First-principles data

r2SCAN+rVV10 run on amorphous phase of La₂Si₂O₇, reaction La-O + H2S → La-SH + H-O of one molecule with one La-O bond, attack on the La of one LaO9 unit, at a 2.64 Å bond selected for a low-lying TS and product, leaving O shared by 3 La at 95° and 138° to that bond (remark: barely checked against measurements; a learned potential made the glass; other bonds change too; probably about 0.2 eV too low, to judge by coupled cluster on molecules; the search is unsure in glasses with a metal; the attacked bond doesn't fully break) finished: reaction barrier measured from the free molecule and the empty glass = -0.48 eV, activation energy Ea from the lowest-energy pre-reaction state at the bond = 0.18 eV
rev-vdW-DF2 on r2SCAN+rVV10 geometries run on amorphous TeO2, reaction Te-O + H2O → Te-OH + H-O of one molecule with one Te-O bond, at one 1.86 Å bond picked as typical, with the attacked Te bonded to 4 O, and the leaving O to 2 Te at an angle of 156° to the bond (remark: barely checked against measurements; a learned potential made the glass; other bonds change too; probably about 0.2 eV too low, to judge by coupled cluster on molecules) finished: reaction barrier measured from the free molecule and the empty glass = 1.10 eV, activation energy Ea from the lowest-energy pre-reaction state at the bond = 1.42 eV
r2SCAN+rVV10 run on amorphous phase of Y₂O₃, reaction Y-O + NH3 → Y-NH2 + H-O of one molecule with one Y-O bond, 2.33 Å bond (low-product choice), Y attacked with 7 O neighbours, leaving O with 4 Y neighbours at 103°, 132° and 139° to the bond (remark: barely checked against measurements; a learned potential made the glass; other bonds change too; probably about 0.2 eV too low, to judge by coupled cluster on molecules; the search is unsure in glasses with a metal; includes a lasting rearrangement of the glass) finished: reaction barrier measured from the free molecule and the empty glass = 0.45 eV
r2SCAN on r2SCAN+rVV10 geometries run on a-SiBCN (8 at.% H, Si₂₈B₂₄N₅₄C₈H₁₀ supercell), reaction Si-C + CH3OH → Si-OCH3 + H-C of one molecule with one Si-C bond, at a typical Si–C linkage of 1.81 Å, target Si bonded to 2 N and 2 C, leaving C to 2 B and 2 Si, with Si–C–X angles of 81°, 104° and 132° (remark: barely checked against measurements; the glass is a bond-switching model; other bonds change too; this glass's gap and easiest reactions may be those of defects; probably about 0.2 eV too low, to judge by coupled cluster on molecules; the attacked bond doesn't fully break) finished: reaction barrier measured from the free molecule and the empty glass = 2.47 eV, activation energy Ea from the lowest-energy pre-reaction state at the bond = 2.90 eV
rev-vdW-DF2 on r2SCAN+rVV10 geometries run on Si₃₂C₁₆O₄₈H₃₂ model of organosilicate glass (SiCOH) in which one bridge in four is CH₂, reaction Si-O + H2S → Si-SH + H-O of one molecule with one Si-O bond, single typical site: bond length 1.63 Å, Si under attack with 4 O neighbors, departing O with 2 Si neighbors and a bond angle of 144° (remark: barely checked against measurements; the glass is a bond-switching model; probably about 0.2 eV too low, to judge by coupled cluster on molecules) finished: reaction barrier measured from the free molecule and the empty glass = 2.03 eV, activation energy Ea from the lowest-energy pre-reaction state at the bond = 2.52 eV
r2SCAN+rVV10 run on amorphous Si₄₀C₄₄H₆₀ (SiC:H, [H] = 42 at.%), reaction Si-Si + HBr → Si-Br + H-Si of one molecule with one Si-Si bond, avg. over 3 typical bond sites (remark: barely checked against measurements; the glass is a bond-switching model; probably about 0.2 eV too low, to judge by coupled cluster on molecules; many such bonds gave no path) finished: reaction barrier measured from the free molecule and the empty glass = 1.79 eV, activation energy Ea from the lowest-energy pre-reaction state at the bond = 1.35 eV
r2SCAN+rVV10 run on Ge(111):H with one H per top Ge, etch step I(g) → I (on its neighbour Ge), with the surface's Ge-Ge (the named bond) parted, which frees GeI3 (the first reaction of I• near the Ge-Ge back bond of (*Ge)GeI3), 1.25 nm² slab cell (remark: this method missed its lab check on barriers; a barrierless path may exist; a lower path may exist; another bond may react more easily; semilocal DFT tends to lower or remove radicals' barriers; without the halogen atom's spin-orbit coupling) finished: energy of the transition state relative to the isolated reactants = 0.18 eV
RPBE//r2SCAN+rVV10 run on (101) α-cristobalite SiO₂ bearing 4.9 NH₂ groups per nm², etch step (*O)SiF3 + HCl(g) → *OH + SiClF3(g) (HCl breaking the last Si-O back bond; once the site has reacted with 2 HF), A_cell = 1.63 nm² (remark: r2SCAN+rVV10 missed its lab check on barriers; a higher saddle may lie on the way; the surface is metastable, as it has a lower form) finished: E(TS) − E(separated reactants) = 1.51 eV, ΔE‡_rev (adsorbed products → TS) = 1.04 eV
PBE0-D3(BJ) on r2SCAN+rVV10 geometries run on amorphous phase of GeS₂, reaction Ge-S + H2 → Ge-H + H-S of one molecule with one Ge-S bond, at one Ge–S–Ge linkage of 104°, 2.14 Å breaking bond selected for a low-energy final state, target Ge bonded to 3 S, leaving S to 2 Ge (remark: barely checked against measurements; a learned potential made the glass; probably about 0.2 eV too low, to judge by coupled cluster on molecules; the attacked bond doesn't fully break) finished: reaction barrier measured from the free molecule and the empty glass = 1.18 eV, activation energy Ea from the lowest-energy pre-reaction state at the bond = 1.30 eV
rev-vdW-DF2 on r2SCAN+rVV10 geometries run on a-SiOₓ (x = 1.5, Si₄₄O₆₆ model), reaction Si-O + HCl → Si-Cl + H-O of one molecule with one Si-O bond, at one Si–O–Si linkage of 153°, 1.63 Å breaking bond selected for a low-energy final state, target Si bonded to 4 O, leaving O to 2 Si (remark: barely checked against measurements; the glass is a bond-switching model; probably about 0.2 eV too low, to judge by coupled cluster on molecules) finished: reaction barrier measured from the free molecule and the empty glass = 1.13 eV, activation energy Ea from the lowest-energy pre-reaction state at the bond = 1.15 eV
PBE0-D3(BJ) on r2SCAN+rVV10 geometries run on amorphous As2Se3, reaction Se-Se + H2O → Se-OH + H-Se of one molecule with one Se-Se bond, at one 2.36 Å bond picked as typical, with the attacked Se bonded to 1 Se and 1 As, and the leaving Se to 1 Se and 1 As at an angle of 108° to the bond (remark: barely checked against measurements; a learned potential made the glass; probably about 0.2 eV too low, to judge by coupled cluster on molecules; the highest of 2 saddles) finished: reaction barrier measured from the free molecule and the empty glass = 2.44 eV, activation energy Ea from the lowest-energy pre-reaction state at the bond = 2.79 eV
r2SCAN+rVV10 run on a-SiOCN (11 at.% H, Si₄₀O₄₀N₁₈C₁₀H₁₄ supercell), reaction Si-O + HBr → Si-Br + H-O of one molecule with one Si-O bond, lowest among the bonds of this kind examined (remark: barely checked against measurements; the glass is a bond-switching model; probably about 0.2 eV too low, to judge by coupled cluster on molecules) finished: reaction barrier measured from the free molecule and the empty glass = 0.29 eV